DFT results

- cubic Sc2O3 (space group Ia-3), vacancy of Sc, on the Sc site with 6 O neighbours at a mean 2.12 Å, net spin 1 μB at charge -2 and 0 μB at charge -3: r2SCAN (remark: one charge is never the lowest (negative U); such barriers missed their lab check, and real ones can be far lower) E$_{b}$,n (classical, CC diagram, q = -2 before capture) 1.33 eV
- monoclinic HfO$_{2}$ (space group P2$_{1}$/c, no. 14), tungsten dopant on a hafnium site neighboring a missing oxygen atom (W$_{\mathrm{Hf}}$–V$_{\mathrm{O}}$), O site, CN = 3 (Hf), d$_{avg}$ = 2.08 Å, M = 2 μB (q = -2), 1 μB (q = -3): HSE06 (remark: the spin is unsure; such barriers missed their lab check, and real ones can be far lower) E$_{b}$,n (classical, CC diagram, q = -2 before capture) 0.00 eV, Marcus barrier for electron capture in charge state -2 0.00 eV
- hexagonal La2O3 (space group P-3m1), Sb on La's site, net spin 0 μB at charge 0 and 1 μB at charge -1: HSE06 (remark: one charge is never the lowest (negative U); from an extrapolated curve; such barriers missed their lab check, and real ones can be far lower) E$_{b}$,n (classical, CC diagram, q = 0 before capture) 0.26 eV, Marcus barrier for electron capture in charge state 0 0.21 eV
- wurtzite GaN, fluorine dopant on a nitrogen site neighboring a sulfur dopant on a nitrogen site (F$_{\mathrm{N}}$–S$_{\mathrm{N}}$), μ$_{tot}$(q = +3) = 0 μB, μ$_{tot}$(q = +2) = 1 μB, q = +3 in a metastable atomic configuration: HISS (remark: one charge is never the lowest (negative U); the pair isn't bound at some charges; one vibration describes it poorly; from an extrapolated curve; such barriers missed their lab check, and real ones can be far lower) E$_{b}$,n (classical, CC diagram, q = +3 before capture) 0.00 eV, Marcus barrier for electron capture in charge state +3 0.00 eV, Marcus barrier height for hole trapping at the defect with charge +2 0.17 eV
- sphalerite (ZnS), silver dopant on a zinc site (Ag$_{\mathrm{Zn}}$), spin state with total moment 1 μB for defect charge 0 and 0 μB for defect charge -1: DD-r²SCAN (remark: from an extrapolated curve; such barriers missed their lab check, and real ones can be far lower) classical hole trapping barrier from configuration-coordinate potential energy curves, defect charge -1 before capture 0.41 eV
- sapphire (Al$_{2}$O$_{3}$), silicon dopant on an aluminum site neighboring a hydrogen interstitial defect (Si$_{\mathrm{Al}}$–H$_{\mathrm{i}}$), μ$_{tot}$(q = +1) = 1 μB, μ$_{tot}$(q = 0) = 0 μB, q = 0 in a metastable atomic configuration: HISS (remark: one charge is never the lowest (negative U); such barriers missed their lab check, and real ones can be far lower) E$_{b}$,n (classical, CC diagram, q = +1 before capture) 0.36 eV, Marcus barrier for electron capture in charge state +1 0.25 eV, classical hole trapping barrier from configuration-coordinate potential energy curves, defect charge 0 before capture 0.71 eV, Marcus barrier height for hole trapping at the defect with charge 0 0.59 eV
- rhombohedral LaAlO$_{3}$, iron dopant on an aluminum site (Fe$_{\mathrm{Al}}$), spin state with total moment 4 μB for defect charge +1 and 5 μB for defect charge 0: DD-r²SCAN (remark: the carrier changes its orbital on the way; such barriers missed their lab check, and real ones can be far lower) E$_{b}$,n (classical, CC diagram, q = +1 before capture) 2.02 eV, Marcus barrier height for hole trapping at the defect with charge 0 0.00 eV
- wurtzite AlN (space group P6$_{3}$mc, no. 186), hafnium dopant on an aluminum site (Hf$_{\mathrm{Al}}$), spin state with total moment 1 μB for defect charge 0 and 2 μB for defect charge -1: DD-r²SCAN (remark: the spin is unsure; such barriers missed their lab check, and real ones can be far lower) E$_{b}$,n (classical, CC diagram, q = 0 before capture) 0.02 eV, Marcus barrier for electron capture in charge state 0 0.02 eV
- InGaZnO4 (space group P2/m), Ga on Zn's site next to a vacancy of In, with its cations ordered, on the In site with 6 O neighbours at a mean 2.19 Å, net spin 1 μB at charge +1 and 2 μB at charge 0, in a metastable form at charge +1: DD-r²SCAN (remark: may be a broken-symmetry spin state; one charge is never the lowest (negative U); the same atoms are lower as another defect; the carrier's state changes on the way, so the curve is extrapolated; from an extrapolated curve; such barriers missed their lab check, and real ones can be far lower) E$_{b}$,n (classical, CC diagram, q = +1 before capture) 0.38 eV
- HfZrO4 (space group Pc), La on Zr's site, net spin 2 μB at charge +1 and 1 μB at charge 0: HSE06 (remark: the same atoms are lower as another defect; from an extrapolated curve; such barriers missed their lab check, and real ones can be far lower) E$_{b}$,n (classical, CC diagram, q = +1 before capture) 2.27 eV
- diamond cubic Si (space group Fd-3m), C on Si's site next to interstitial Cr, net spin 5 μB at charge +1 and 4 μB at charge 0, in a metastable form at charge +1: HISS (remark: the pair isn't bound at some charges; the carrier changes its orbital on the way; a lower electronic state isn't ruled out; from an extrapolated curve; such barriers missed their lab check, and real ones can be far lower) E$_{b}$,n (classical, CC diagram, q = +1 before capture) 0.06 eV
- monoclinic ZrO$_{2}$, nitrogen interstitial defect (N$_{\mathrm{i}}$), spin state with total moment 0 μB for defect charge -1 and 1 μB for defect charge -2: r2SCAN (remark: a lower electronic state was found; one charge is never the lowest (negative U); one vibration describes it poorly; the host also self-traps holes; such barriers missed their lab check, and real ones can be far lower) classical hole trapping barrier from configuration-coordinate potential energy curves, defect charge -2 before capture 0.20 eV